*Ru(CH2CHCHCH2)(CO)3 → *Ru(CH2CHCHCH)(CO)3 + *H on Ru(0001) predosed with oxygen to 10.1 atoms nm⁻², lateral cell area: 1.59 nm² by rev-vdW-DF2 => r(C···H) of the scissile bond in the transition structure 1.59 Å, TS imaginary mode frequency with a frozen slab (absolute value) 842 cm-1, transition-state net Bader charge of the adsorbate -0.29 e, zero-point energy contribution to the forward activation barrier -0.15 eV
the reaction Ti(CH3CH(CH3)O)2* → Ti(CH3CH(CH3)O)(CH3C(CH3)O)* + H* on Si/Ti-terminated C54-TiSi2(131) (axes a < b < c) by rev-vdW-DF2 (remark: the barrier may be too low, as DFT didn't follow the whole path) => r(C···H) of the scissile bond in the transition structure 1.65 Å, TS imaginary mode frequency with a frozen slab (absolute value) 761 cm-1, transition-state net Bader charge of the adsorbate -0.22 e, zero-point energy contribution to the forward activation barrier -0.18 eV
decomposition step of surface-bound cyclic C(CH2CH)CHCHCHCH to cyclic C(CH2C)CHCHCHCH plus adsorbed H on Ir(100) by rev-vdW-DF2 => r(C···H) of the scissile bond in the transition structure 1.41 Å, TS imaginary mode frequency with a frozen slab (absolute value) 697 cm-1, transition-state net Bader charge of the adsorbate -0.33 e, zero-point energy contribution to the forward activation barrier -0.14 eV
elementary step CH3CH(CH3)CH3* → CH3CH(CH2)CH3* + H* on the Al/Cu-terminated η2-CuAl(001) surface, with cell axes ordered b < c < a by rev-vdW-DF2 => r(C···H) of the scissile bond in the transition structure 1.59 Å, TS imaginary mode frequency with a frozen slab (absolute value) 1220 cm-1, transition-state net Bader charge of the adsorbate -0.59 e, zero-point energy contribution to the forward activation barrier -0.17 eV
*CH3OH → *CH2OH + *H on Mo(110) predosed with chlorine to 5.3 atoms nm⁻², lateral cell area: 1.12 nm² by rev-vdW-DF2 (remark: the barrier may be too high, as the path starts above the reactants' lowest state) => r(C···H) of the scissile bond in the transition structure 1.48 Å, TS imaginary mode frequency with a frozen slab (absolute value) 1062 cm-1, transition-state net Bader charge of the adsorbate -0.33 e, zero-point energy contribution to the forward activation barrier -0.19 eV